rVV10 gives a neutral missing antimony atom in AuSbS$_2$ in P-1, no. 2 (32-atom host supercell, chemical potentials taken from the elemental phases) an energy of formation of 1.95 eV.